Simulation summary

1. orthorhombic Fe3NiP2 in Pmc21, No. 26: GGA-PBE unit cell dimension a 3.544 angstrom, cell length b 6.514 angstrom, c-axis lattice parameter 5.733 angstrom